First-principles data

compound; system; theory; remark; ⁶⁷Zn principal hyperfine coupling constant (smallest in magnitude) [MHz]; intermediate-magnitude principal value of the ⁶⁷Zn hyperfine tensor [MHz]; ⁶⁷Zn HFC tensor eigenvalue of greatest magnitude [MHz]
ZnO; (S_O + S_O) complex, charge +1, spin 1/2, about Cs symmetry, nucleus: Zn with 3 O at 1.94 to 1.95 Å and 1 S at 2.29 Å, 2.29 Å from the atom with the most spin, mean of 2 alike; HSE06; "this charge is never the stable one; the isotropic part lacks core polarization"; -5.24; -5.51; -6.92